Calculations on the H-transfer step H2O(ad) + hfac(ad) → OH(ad) + hfacH(ad) on the (111) facet of Rh (Hhfac: hexafluoroacetylacetone (enol), hfac: hexafluoroacetylacetonate) with harmonic transition-state theory on RPBE//rev-vdW-DF2 (remark: the saddle is mainly another motion than the bond's breaking) yield a log₁₀(k1/s⁻¹), forward step, per site with θ = 1 for each adsorbed reactant, T = 200 °C of 7.6, a log₁₀(k1/s⁻¹), forward step, per site with θ = 1 for each adsorbed reactant, T = 300 °C of 8.1, a log₁₀(k1/s⁻¹), forward step, per site with θ = 1 for each adsorbed reactant, T = 400 °C of 8.5 and a log10(k_rev/s⁻¹) at 300 °C, per site at unit coverages of 11.9.
With rev-vdW-DF2, we obtain for CH3N(C)CH2CH2NCH adsorbed on the Al/Ni termination of NiAl(110) a Bader net charge Q_ads of -1.96 e, an adsorbate-induced work function change, one adsorbate per 0.94 nm² of -1.36 eV and an upper end of the adsorbate's harmonic vibrational spectrum of 3025 cm-1.
With r2SCAN ΔSCF on r2SCAN+rVV10 geometries, we obtain for a Hf atom (in C6H18HfMgN3O; bonded to O and 3 N) of the adsorbed product of the step Mg-O-H* + Hf(NMe2)4 → Mg-O-Hf(NMe2)3* + HNMe2 (earlier: MgCp2 binds at O-H and loses Cp as CpH, then H2O replaces the grafted group's Cp with OH, releasing CpH) on (101)-oriented α-cristobalite SiO2 with a single-silanol surface concentration of 4.9 × 10¹⁴ cm⁻² (θ = 0.61 nm⁻²) (remark: its lab check passed, but had no case like this; its calibration, in a metal, may not carry over; the product may have lower forms; less sure for a transition metal in a compound) a Hf 4f7/2 binding energy (referenced to the vacuum level of the adsorbate-free surface, calibrated to one measured line) of 20.90 eV.
Calculations on Cl on C's site next to a vacancy of C in 4H-SiC (P63mc) (4H polytype, charge +2, spin 1/2, on the quasi-cubic site of C and the quasi-cubic site of C, about C1 symmetry, nucleus: C with 4 Si at 1.87 to 1.89 Å, 1.87 Å from the atom with the most spin, mean of 2 alike) with r2SCAN on HSE06 geometries (remark: in a test radical the isotropic part was over 25% off the all-electron value) yield a ¹³C isotropic hyperfine parameter a_iso of 31.1 MHz and a ¹³C anisotropic hyperfine parameter b (A∥ = a + 2b) of 5.37 MHz.
With transition-state theory on rev-vdW-DF2//r2SCAN+rVV10, we obtain for MoO2Cl2 adsorbed on a full inhibitor layer of trimethoxy(propyl)silane (bound by Si(nPr)(OMe)3 → SiC5H13O2* + CH3O*; 1.3 per nm²), less one molecule per cell, on clean C54-TiSi2(001) (at a gas pressure of 10 Pa, in a 1.57 nm² simulation cell) (remark: not checked against measurements; the slab has a lower form; with estimated vibrations) a log10 of the equilibrium fractional coverage by the intact molecule at 400 °C, ignoring reactions of 0.0.
Calculations on an O atom (neighbours Ga at 1.85 Å (which has 4 O), In at 2.10 Å (5 O), In at 2.19 Å (6 O)) in a-InGaZnO (In:Ga:Zn = 3:1:1) (non-defective cell, melt-quench realization 2, spectrum broadened by 1 eV, photon energies calibrated using the experimental ZnO peak) with LAK with a full core hole on r2SCAN geometries (remark: not checked against measurements; a learned potential made the glass) yield a peak absorption cross section at the oxygen K edge (1st peak out of 2) of 1.31 Mb and a peak absorption cross section at the oxygen K edge (2nd peak out of 2) of 0.69 Mb.
Calculations on the Al(CH3)2F* fragmentation step giving Al(CH3)F* + CH3* on an Mo(321) slab with harmonic transition-state theory on r2SCAN+rVV10//rev-vdW-DF2 (remark: the same calculation in rev-vdW-DF2 missed its lab check on barriers) yield a log10 kf(200 °C) in s⁻¹ of 12.2, a log10 kf(300 °C) in s⁻¹ of 12.5, a log10 kf(400 °C) in s⁻¹ of 12.7, a log10(k_rev/s⁻¹) at 300 °C, per site at unit coverages of 5.7 and a log10 of the reaction probability per incident gas molecule at 300 °C of 0.0.
Calculations on an In atom (with a share of the trapped electrons; neighbours O at 2.09, 2.20 and 2.22 Å; nearest metal Zn at 2.91 Å; 3.87 Å from the defect) at interstitial H (charge -1; as a hydroxyl; nearest metals Zn at 2.3 Å, Ga at 2.5 Å, Zn at 2.8 Å, Ga at 2.9 Å and Ga at 3.2 Å) in InGaZnO4 in the amorphous phase with LAK on r2SCAN geometries (remark: such values missed their lab check, which had only other elements; a learned potential made the glass; it may ionize in a larger cell; metals trap two of the electrons, and in HSE06 such forms are almost never as stable as charge +1; includes a lasting rearrangement of the glass) yield a QCC C_Q for In-115 of 248 MHz and an asymmetry ηQ of the quadrupole coupling tensor of 0.27.
With optB88-vdW//rev-vdW-DF2, we obtain for the Langmuir–Hinshelwood step NH3* + Cl* → NH2* + HCl* on the Si termination of RhSi(011) (structure type MnP, lattice constants b < a < c) (remark: not checked against measurements) an energy of reaction with all species adsorbed separately of 1.25 eV.
With ωB97M-V/SMD//B3LYP-D4, we obtain for the first transition state in the aqueous cleavage of the Si-O bond of Si(CH2Cl)(OH)2-OSiH3 (a cluster model of a low-k film or a silane's monolayer) by water (3 further explicit waters, in pure water, associative path; at this point: Si-O forms and 2 H transfers) a Si(central)–O(leaving) Wiberg index of 0.54, an intrinsic atomic orbital (IAO) charge on the Si center of 1.77 e, an IAO charge on the leaving O of -1.04 e and a forming-bond Si–O Wiberg index of 0.53.
Calculations on an O atom (bonded to 1 In and 2 Ga; 3.94 Å from the defect) at an O vacancy (charge 0; the missing O was bonded to 1 Ga and 3 Zn; nearest metals Zn at 1.4 Å, Ga at 1.6 Å, Zn at 2.0 Å, Zn at 2.0 Å and Ga at 3.1 Å) in a-InGaZnO (In:Ga:Zn = 1:3:2) with LAK on r2SCAN geometries (remark: such values missed their lab check; a learned potential made the glass) yield a ¹⁷O quadrupole coupling C_Q (eQV_zz/h) of 5.16 MHz.
With PBEsol on r2SCAN+rVV10 geometries, we obtain for a short-circuited thin-film capacitor of (001)-oriented P4mm BaTiO3 contacted by the NiO2 planes of two LaNiO3(001) electrodes (17 cation layers, BaO-terminated, cubic perovskite LaNiO3 strained to match the film, abrupt interfaces, single domain) (remark: the same calculation in r2SCAN+rVV10 missed its lab check; sensitive to spin; a band edge is near the Fermi level in r2SCAN+rVV10, so carriers may spill into the film; includes any change in the interface's bonding) a ΔΦB for electrons (P away from electrode − P toward electrode) of 0.52 eV.